We ran GGA-PBEsol on Pt2CuZn(110) in Fm-3m, cubic (4.2 Å film) and found that its work function is 5.21 eV.